## Mg-substituted rocksalt CaO (2 Mg_Ca per 16-f.u. cell), one quasi-random cell, stress-free, space group Fmmm, pseudocubic axes a ≤ b ≤ c
PBEsol results
remark: not checked against measurements
lattice constant a: 4.706 Å
lattice constant b: 4.706 Å
lattice constant c: 4.706 Å
volume per formula unit: 26.06 Å³
largest deviation of a cell angle from 90°: 0.1 degrees

## cubic zinc-blende AlN with 4.17% of the cations substituted by Ga and 4.17% by Lu, stress-free, one quasi-random Al44Ga2Lu2N48 cell
r²SCAN+rVV10 results
remark: not checked against measurements
lattice constant a: 4.401 Å

## GdScO3 perovskite, (111) film at -2% biaxial strain, space group P21/c, pseudocubic axes a ≤ b ≤ c
r²SCAN+rVV10 results
remark: not checked against measurements
lattice constant a: 3.876 Å
lattice constant b: 3.957 Å
lattice constant c: 3.957 Å
volume per formula unit: 60.60 Å³
mean bond angle at the anions that join octahedra: 141.3 degrees
largest deviation of a cell angle from 90°: 2.5 degrees

## perovskite-phase CaTiO3 with 1 zinc and 2 tantalum co-substituted for titanium in every 8 formula units, lowest arrangement found, stress-free, space group P1, pseudocubic axes a ≤ b ≤ c
PBEsol results
remark: not checked against measurements
lattice constant a: 3.828 Å
lattice constant b: 3.844 Å
lattice constant c: 3.858 Å
volume per formula unit: 56.76 Å³
mean bond angle at the anions that join octahedra: 151.6 degrees
largest deviation of a cell angle from 90°: 1.5 degrees

## anatase TiO2 with 2 Y for Ti and 1 O vacancy in 24 formula units, lowest arrangement found, stress-free, space group Pm, the ideal anatase cell's axes a ≤ b
PBEsol results
remark: not checked against measurements
lattice constant a: 3.790 Å
lattice constant b: 3.791 Å
lattice constant c: 9.811 Å
volume per formula unit: 35.24 Å³
largest deviation of a cell angle from 90°: 0.1 degrees

## rock-salt MgO with 2 Al for Mg and 2 Li for Mg in 16 formula units, lowest arrangement found, stress-free, space group P4/mmm, pseudocubic axes a ≤ b ≤ c
PBEsol results
remark: not checked against measurements
lattice constant a: 4.144 Å
lattice constant b: 4.182 Å
lattice constant c: 4.182 Å
volume per formula unit: 18.12 Å³

## InP in P63mc, wurtzite structure
PBEsol results
lattice constant a: 4.149 Å
lattice constant c: 6.811 Å

## perovskite-phase BaTiO3 with 1 magnesium and 2 niobium co-substituted for titanium in every 8 formula units, lowest arrangement found, stress-free, space group Cm, pseudocubic axes a ≤ b ≤ c
r²SCAN+rVV10 results
remark: not checked against measurements
lattice constant a: 4.027 Å
lattice constant b: 4.040 Å
lattice constant c: 4.040 Å
volume per formula unit: 65.72 Å³
mean bond angle at the anions that join octahedra: 174.1 degrees
largest deviation of a cell angle from 90°: 0.1 degrees

## Nd/Al co-doped SrTiO3 perovskite (2 Nd replacing Sr and 2 Al replacing Ti per 8 f.u.), one quasi-random cell, stress-free, space group Cm, pseudocubic axes a ≤ b ≤ c
r²SCAN+rVV10 results
remark: not checked against measurements
lattice constant a: 3.847 Å
lattice constant b: 3.863 Å
lattice constant c: 3.863 Å
volume per formula unit: 57.40 Å³
mean bond angle at the anions that join octahedra: 168.4 degrees
largest deviation of a cell angle from 90°: 0.2 degrees

## rock salt GaN with Be on 8.33% of the cation sites and Ge on 8.33% of the cation sites, stress-free, one quasi-random Ga40Be4Ge4N48 cell
r²SCAN+rVV10 results
remark: not checked against measurements
lattice constant a: 4.200 Å

## Lu2Ni2Al in Immm
PBEsol results
lattice constant a: 4.0804 Å
lattice constant b: 5.2376 Å
lattice constant c: 8.019 Å

## layered hexagonal phase of GaN containing zinc at 12.5% and tungsten at 4.17% of the cation sites, constrained to stay flat, stress-free, one quasi-random Ga40Zn6W2N48 cell
LDA results
remark: not checked against measurements
lattice constant a: 3.290 Å
lattice constant c: 4.700 Å

## layered hexagonal (held flat) Al0.67Sc0.33N with Zn on 8.33% of the cation sites and Hf on 8.33% of the cation sites, stress-free, one quasi-random Al24Sc16Hf4Zn4N48 cell
r²SCAN results
remark: not checked against measurements
lattice constant a: 3.482 Å
lattice constant c: 4.381 Å

## cubic zinc-blende AlN with 25% of the cations substituted by Mg and 12.5% by V, stress-free, one quasi-random Al30Mg12V6N48 cell
PBEsol results
remark: not checked against measurements
lattice constant a: 4.465 Å

## rutile TiO2 codoped with 1 B_Ti and 1 Ta_Ti per 16 f.u., lowest arrangement found, stress-free, space group P1, the ideal rutile cell's axes a ≤ b
PBEsol results
remark: not checked against measurements; the rutile cell can't hold a distortion that may lower it
lattice constant a: 4.597 Å
lattice constant b: 4.638 Å
lattice constant c: 2.935 Å
volume per formula unit: 31.29 Å³
largest deviation of a cell angle from 90°: 0.3 degrees

## Mn-doped wurtzite ZnO with Mn on 16.7% of cation sites, stress-free, one quasi-random Zn40Mn8O48 cell
PBEsol results
remark: not checked against measurements
lattice constant a: 3.245 Å
lattice constant c: 5.244 Å

## layered hexagonal (held flat) Al0.75Sc0.25N with Hf on 4.17% of the cation sites and C on 4.17% of the anion sites, stress-free, one quasi-random Al34Sc12Hf2C2N46 cell
r²SCAN+rVV10 results
remark: not checked against measurements
lattice constant a: 3.411 Å
lattice constant c: 4.310 Å

## layered hexagonal (held flat) Zn0.67Mg0.33O with Sc on 8.33% of the cation sites and compensating vacancies on 4.17% of the cation sites, stress-free, one quasi-random Zn26Mg16Sc4O48 cell
r²SCAN results
remark: not checked against measurements
lattice constant a: 3.462 Å
lattice constant c: 4.364 Å

## anatase TiO2 with 1 In for Ti and 1 Cl for O in 16 formula units, lowest arrangement found, stress-free, space group Pm, the ideal anatase cell's axes a ≤ b
LDA results
remark: not checked against measurements
lattice constant a: 3.734 Å
lattice constant b: 3.821 Å
lattice constant c: 9.581 Å
volume per formula unit: 34.18 Å³
largest deviation of a cell angle from 90°: 0.2 degrees

## In-substituted perovskite SrZrO3 (1 In_Zr + 1 H_i per 8 f.u.), lowest arrangement found, stress-free, space group P1, pseudocubic axes a ≤ b ≤ c
LDA results
remark: not checked against measurements
lattice constant a: 4.051 Å
lattice constant b: 4.068 Å
lattice constant c: 4.076 Å
volume per formula unit: 67.16 Å³
mean bond angle at the anions that join octahedra: 153.2 degrees
largest deviation of a cell angle from 90°: 0.9 degrees

## rutile TiO2 with 2 Al for Ti and 1 O vacancy in 8 formula units, lowest arrangement found, (110) film clamped to the lattice of IrO2, space group Cm, the ideal rutile cell's axes a ≤ b
r²SCAN+rVV10 results
remark: not checked against measurements; the film keeps a shear from its dopants' order
lattice constant a: 4.449 Å
lattice constant b: 4.449 Å
lattice constant c: 3.161 Å

## Hf0.5Zr0.5O2:Ho (Pca2₁, 18.8% cation-site substitution, 4.69% of O sites vacant for charge balance), stress-free, one quasi-random Hf13Zr13Ho6O61 cell
HSE06 results
remark: not checked against measurements; the polar phase is strongly distorted; a more distorted form of the stress-free polar phase is lower
lattice constant a: 5.248 Å
lattice constant b: 5.132 Å
lattice constant c: 5.143 Å

## cubic zinc-blende ZnO with 8.33% of the cations substituted by Li and 8.33% by B, stress-free, one quasi-random Zn40Li4B4O48 cell
LDA results
remark: not checked against measurements
lattice constant a: 4.403 Å